Computed values

According to DFT-r2SCAN, La6PtSn2 [P-62m] has an elastic constant (C11) of 73.2 GPa, an elastic constant (C12) of 36.8 GPa, an elastic constant (C13) of 37.0 GPa, an elastic constant (C33) of 69.3 GPa and an elastic constant (C44) of 23.3 GPa. At the r2SCAN shifted to the HSE06 gap level, Cs<sub>2</sub>ZnSn [Cmcm, #63] shows a refractive index at 589 nm (along a) of 2.91, a refractive index at 589 nm (along b) of 3.97 and a refractive index at 589 nm (along c) of 4.09.